Simulation summary

Within HSE06, MgNiTh<sub>2</sub>N<sub>4</sub> (Pmm2) (+1.5% shear strain between [001] and [100]) is found to have an energy relative to the unstrained cell of 0.191 meV/atom and a shear stress of 0.271 GPa.
Within PBEsol, Cd<sub>2</sub>Be<sub>2</sub>S<sub>3</sub>Se (R3m) (-1% uniaxial strain along [1-100]) is found to have an energy relative to the unstrained cell of 0.441 meV/atom and a uniaxial stress, positive in tension of -0.709 GPa.
Ga<sub>2</sub>Al<sub>2</sub>BAs<sub>5</sub> (R3m) (+0.5% biaxial strain in the (10-10) plane) was studied in PBEsol, where its energy relative to the unstrained cell equals 0.520 meV/atom and its mean in-plane stress, positive in tension equals 0.791 GPa.
Within LDA, lithium niobite (LiNbO<sub>2</sub>) (+2.4% biaxial strain in the (11-20) plane) is found to have an energy relative to the unstrained cell of 11.79 meV/atom and a mean in-plane stress, positive in tension of 8.146 GPa.
Sr<sub>2</sub>Ag<sub>2</sub>AsPO<sub>8</sub> (Amm2) (-2% uniaxial strain along [010]) was studied in r2SCAN, where its energy relative to the unstrained cell equals 1.769 meV/atom and its uniaxial stress, positive in tension equals -1.905 GPa.
Within PET-OMAD-S (machine-learned potential), Al<sub>4</sub>P<sub>3</sub>Sb (Amm2) (-3.6% uniaxial strain along [100]) is found to have an energy relative to the unstrained cell of 7.905 meV/atom and a uniaxial stress, positive in tension of -3.147 GPa.
Within PET-MAD-S 1.6 (machine-learned potential), Sc<sub>3</sub>AlN<sub>4</sub> (C2/m) (+1.5% biaxial strain in the (001) plane) is found to have an energy relative to the unstrained cell of 6.646 meV/atom and a mean in-plane stress, positive in tension of 6.489 GPa.
Within Tersoff (force field), Ge<sub>3</sub>Si<sub>5</sub> (P-4m2) (+1.2% biaxial strain in the (110) plane) is found to have an energy relative to the unstrained cell of 2.770 meV/atom and a mean in-plane stress, positive in tension of 1.744 GPa.
Within r2SCAN, InAl4SbAs4 (Imm2) (+1% biaxial strain in the (001) plane) is found to have an energy relative to the unstrained cell of 1.592 meV/atom and a mean in-plane stress, positive in tension of 1.002 GPa.
Within r2SCAN, BaSeBr (Immm) (-1.5% uniaxial strain along [010]) is found to have an energy relative to the unstrained cell of 0.591 meV/atom and a uniaxial stress, positive in tension of -0.350 GPa.
tetradymite-type Bi<sub>2</sub>Se<sub>2</sub>Te (-0.75% biaxial strain in the (0001) plane) was studied in LDA, where its energy relative to the unstrained cell equals 0.867 meV/atom and its mean in-plane stress, positive in tension equals -0.610 GPa.
Within PET-OMat-S (machine-learned potential), β-Ga2O3 (C2/m) (+2.4% biaxial strain in the (100) plane) is found to have an energy relative to the unstrained cell of 8.344 meV/atom and a mean in-plane stress, positive in tension of 4.905 GPa.
Hf<sub>2</sub>Ge (I4/mcm) (+3% shear strain between [001] and [110]) was studied in PET-OMAD-S (machine-learned potential), where its energy relative to the unstrained cell equals 4.369 meV/atom and its shear stress equals 2.503 GPa.
Within r2SCAN, BaHfV<sub>2</sub>O<sub>8</sub> (P-3m1) (+1% biaxial strain in the (10-10) plane) is found to have an energy relative to the unstrained cell of 1.071 meV/atom and a mean in-plane stress, positive in tension of 1.030 GPa.
Cd<sub>3</sub>Hg<sub>2</sub>Zn<sub>3</sub>S<sub>8</sub> (P3m1) (-2% biaxial strain in the (0001) plane) was studied in r2SCAN, where its energy relative to the unstrained cell equals 5.991 meV/atom and its mean in-plane stress, positive in tension equals -2.101 GPa.
Ta3NbCo4Ge4 (P-43m) (+0.5% uniaxial strain along [110]) was studied in r²SCAN+rVV10, where its energy relative to the unstrained cell equals 0.344 meV/atom and its uniaxial stress, positive in tension equals 1.463 GPa.